Q: What does r2SCAN meta-GGA give for a neutral Na monovacancy in sodium strontium orthoborate (P2₁/c, no. 14) (48-atom cell)?
A: The average outward relaxation of the first-neighbor shell around the defect is 0.136 Å and the maximum host-atom displacement Δr_max is 0.241 Å.

Q: What does DD-r2SCANH give for lanthanum dititanate (C2/m, no. 12)?
A: The theoretical largest energy gap near the Fermi level is 6.984 eV and the theoretical electronic gap between occupied and empty levels is 6.984 eV.
Experimentally, La2Ti2O7 (P21) has an optical gap of 4.0 eV.

Q: What does BEEF-vdW give for Co substituting for Ni in Ni4AgIn (F-43m) (1 in 16) (remark: doubtful: it includes the strain energy of another functional's geometry)?
A: The ΔE_sub is 0.39 eV.

Q: What does HSE06 hybrid DFT give for Mg₄Mn₃CdS₄Te₄ (Cm, no. 8)?
A: The theoretical E_g is 2.37 eV.

Q: What does r2SCANh give for a neutral H monovacancy in NaCaIrH₆ (F4̄3m, no. 216) (72-atom cell)?
A: The theoretical electronic gap between occupied and empty levels is 1.813 eV, the total spin magnetic moment of the cell is 1 μ_B and the maximum spin magnetic moment on a single atom is 0.129 μ_B.

Q: What does rev-vdW-DF2 give for a neutral Hf monovacancy (site 2 of 2) in BaHf₄S₈ (R3̄m, no. 166) (26-atom cell, from the pure elements)?
A: The E_form is 5.61 eV.

Q: What does OFR2 give for a neutral Ba monovacancy (next to 6 Se) in Ba₃Se₂Po (P3̄m1, no. 164) (24-atom cell, from the pure elements) (remark: doubtful: it includes the strain energy of another functional's geometry)?
A: The E_form is 6.32 eV.

Q: What does DFT (PBEsol) give for NaAg2AsO4 (I-42m)?
A: The volume per atom is 14.9 A^3/atom.

Q: What does r2SCAN meta-GGA give for the (101) surface of Rb2TeAt6 (I4/m) (13.5 Å film)?
A: The IP is 5.73 eV.

Q: What does r2SCAN meta-GGA give for CsRbAu2O2 (Immm)?
A: The Θ_D (elastic) is 143.1 K.

Task: estimate the r2SCAN meta-GGA result for TiMoN₂ (P3̄m1, no. 164).
Answer: a-axis lattice constant 2.863 Å, cell parameter along the c axis 5.542 Å, ρ 7.253 g/cm^3, mean distance to the closest neighbouring atom 2.138 Å and smallest interatomic separation 2.118 Å

Q: What does HSEsol give for F substituting for C (6-fold site) in Nb₂VCN₂ (P3m1, no. 156) (1 in 8)?
A: The D(E) averaged from about 0.4 eV below to about 0.4 eV above E_F is 0.263 states/eV per atom.

Task: estimate the r2SCAN meta-GGA result for Ga substituting for Ge in Pt₃Ge₂Si₂ (P1̄, no. 2) (1 in 10).
Answer: a-axis lattice constant 3.779 Å, length of lattice vector b 5.123 Å, cell parameter along the c axis 6.431 Å, ⟨d⟩ from the doped site to its 5 NNs 2.534 Å and ΔV_atom/V_atom -0.035 %

Task: estimate the Stillinger-Weber (force field) result for Hg₄ZnSe₂Te₃ (R3m, no. 160).
Answer: lowest zone-centre optic mode frequency (negative when imaginary) 23.91 cm-1

Q: What does DFT (PBEsol) give for a V₅MnFe₄(110) slab (P4/mmm, no. 123) (4.0 Å film)?
A: The mean distance to the closest neighbouring atom is 2.288 Å, the film thickness (nucleus to nucleus) is 2.026 Å and the smallest interatomic separation is 2.279 Å.

Q: What does HSE06 hybrid DFT give for a neutral O monovacancy in BaSr₂AlO (Pmmm, no. 47) (30-atom cell, from the pure elements) (remark: doubtful: it includes the strain energy of another functional's geometry)?
A: The E_form is 6.03 eV.

Q: What does HSE06 hybrid DFT give for CsAcTe₂ (R3̄m, no. 166)?
A: The theoretical largest energy gap near the Fermi level is 2.565 eV and the theoretical electronic gap between occupied and empty levels is 2.565 eV.

Task: estimate the HISS+SOC result for MgSbSe₂I (C2/m, no. 12).
Answer: theoretical minimum direct band gap 2.048 eV

Task: estimate the DFT (PBEsol) result for Co substituting for Mn in Heusler MnFe2Al (Fm-3m) (1 in 8) (remark: not the ground state).
Answer: ΔE_sub 0.81 eV

Q: What does r2SCAN meta-GGA give for Ge substituting for C (site 4 of 8) in Ta₄MoSi₃C₈ (P3m1, no. 156) (1 in 24)?
A: The D(E) averaged from about 0.4 eV below to about 0.4 eV above E_F is 0.344 states/eV per atom.

Q: What does DFT (PBEsol) give for a neutral Zn monovacancy in Sr₄Zn (Pm3̄m, no. 221) (35-atom cell, Sr-rich)?
A: The E_form is 0.03 eV.

Q: What does HSE06 hybrid DFT give for Ir substituting for Pt (next to 1 Al, 7 Ni and 4 Pt) in Pt₆Ni₅Al (C2/m, no. 12) (16.7% Ir)?
A: The D(E) averaged from about 0.4 eV below to about 0.4 eV above E_F is 0.274 states/eV per atom, the spin polarisation of the electronic states near the Fermi level is -15.69 %, the total spin magnetic moment of the cell is 7.954 μ_B and the maximum spin magnetic moment on a single atom is 1.437 μ_B.

Q: What does DFT-LDA give for an YCoSb₂(100) slab (P4/nmm, no. 129) (8.5 Å film) (remark: doubtful: it includes the strain energy of another functional's geometry)?
A: The surface energy γ is 1.14 J m⁻².

Task: estimate the r2SCAN+SOC result for ThRhSb (F-43m).
Answer: volume per atom 25.1 A^3/atom